ordered Ba₂Mg₀.₅Zn₀.₅Bi₂ (I222) by r2SCAN => energy of mixing from Ba2MgBi2 and Ba2ZnBi2 in the Ibam structure 5.124 meV/atom